## U2VN3 (Immm)
r2SCAN meta-GGA results
remark: the magnetic order is undecided
net magnetic moment μ: 0.00 μ_B/atom

## CaGa2Se4 (I422)
r2SCAN+rVV10 results
net magnetic moment μ: 0.00 μ_B/atom

## Na2Ho3F11 (P1)
DFT (PBEsol) results
remark: 4f moments left out
net magnetic moment μ: 0.00 μ_B/atom

## Zr6Ni16Ge7 (Fm-3m)
r2SCAN meta-GGA results
net magnetic moment μ: 0.00 μ_B/atom

## orthorhombic Li7Rh5Cu2B4 (#65)
r2SCAN meta-GGA results
net magnetic moment μ: 0.00 μ_B/atom

## cubic bismuth(III) fluoride (#225)
r2SCAN meta-GGA results
net magnetic moment μ: 0.00 μ_B/atom

## tetragonal Tl2PbBr4 (#122)
DFT (PBEsol) results
net magnetic moment μ: 0.00 μ_B/atom

## RaBaFeWO6 (P42/mmc)
r2SCAN+U results
net magnetic moment μ: 0.00 μ_B/atom

## hexagonal antiperovskite Ba3BiN
r2SCAN meta-GGA results
net magnetic moment μ: 0.00 μ_B/atom

## rhombohedral SrHgO2 (#148)
r2SCAN meta-GGA results
net magnetic moment μ: 0.00 μ_B/atom

## orthorhombic Pd2PtCu (#65)
r2SCAN meta-GGA results
net magnetic moment μ: 0.00 μ_B/atom

## GdOs2Si2 (I4/mmm)
DFT (PBE) results
net magnetic moment μ: 1.42 μ_B/atom

## rhombohedral LiTaOS (#166)
r2SCAN meta-GGA results
net magnetic moment μ: 0.00 μ_B/atom

## hexagonal Hf2Fe3Co3Si4 (#191)
r2SCAN meta-GGA results
net magnetic moment μ: 0.40 μ_B/atom

## Rb5Au3S4 (C2)
DFT (PBEsol) results
net magnetic moment μ: 0.00 μ_B/atom

## orthorhombic CsNa2Sb (#59)
r2SCAN meta-GGA results
net magnetic moment μ: 0.00 μ_B/atom

## cubic TaFe2 (#227)
r2SCAN meta-GGA results
net magnetic moment μ: 1.39 μ_B/atom

## orthorhombic thionyl difluoride (#19)
r2SCAN+D4 results
net magnetic moment μ: 0.00 μ_B/atom

## HfRhGe (F-43m)
r2SCAN meta-GGA results
net magnetic moment μ: 0.00 μ_B/atom

## tetragonal Fe5Co3 (#127)
r2SCAN meta-GGA results
net magnetic moment μ: 2.40 μ_B/atom

## tetragonal potassium tin triiodide (#127)
r2SCAN+rVV10 results
net magnetic moment μ: 0.00 μ_B/atom

## MnMoO4 (I-4)
r2SCAN+U+rVV10 results
net magnetic moment μ: 0.00 μ_B/atom

## orthorhombic indium triiodide (#59)
r2SCAN+rVV10 results
net magnetic moment μ: 0.00 μ_B/atom

## triclinic Ag3AuP6 (#2)
r2SCAN meta-GGA results
net magnetic moment μ: 0.00 μ_B/atom

## LiCuNi2O6 (R3)
r2SCAN+rVV10 results
net magnetic moment μ: 0.20 μ_B/atom

## tetragonal CaBeCl4 (#88)
PBE0 results
net magnetic moment μ: 0.00 μ_B/atom

## Cs2BiTaO6 (Fm-3m)
r2SCAN meta-GGA results
net magnetic moment μ: 0.00 μ_B/atom

## trigonal SrBe2As2 (#164)
DFT (PBE) results
net magnetic moment μ: 0.00 μ_B/atom

## rhombohedral LiSnBr3 (#161)
r2SCAN+rVV10 results
net magnetic moment μ: 0.00 μ_B/atom

## tetragonal NaMgH2 (#123)
r2SCAN meta-GGA results
net magnetic moment μ: 0.08 μ_B/atom

## rhombohedral Na2NiPdF6 (#146)
r2SCAN meta-GGA results
net magnetic moment μ: 0.00 μ_B/atom

## tetragonal thallium monoselenide
HSE06 hybrid DFT results
net magnetic moment μ: 0.00 μ_B/atom